Crystal  Symmetry  System  Functional  Result
Co  #194  decohesion at a (0001) layer of germanium atoms substituting for cobalt, Ge coverage 4.78 atoms nm⁻² or 1 per 4 primitive 1×1 cells, no net cell charge, cleavage through a 1.98 Å interlayer gap  GGA-PBEsol  traction at a rigid opening displacement of 2.2 Å 4.94 GPa
Cu  #225  cleavage along a (110) plane decorated with H interstitials, H coverage 2.77 atoms nm⁻² or 1 per 4 primitive 1×1 cells, no net cell charge, cleavage through a 1.26 Å interlayer gap  r²SCAN  traction at a rigid opening displacement of 2.2 Å 5.89 GPa
Al  #225  (211) cleavage, cut across the 0.81 Å interlayer gap  r²SCAN  traction at a rigid opening displacement of 1.05 Å 10.3 GPa; traction at a rigid opening displacement of 1.4 Å 7.37 GPa; traction at a rigid opening displacement of 1.9 Å 4.71 GPa; traction at a rigid opening displacement of 2.6 Å 2.39 GPa; traction at a rigid opening displacement of 3.6 Å 0.81 GPa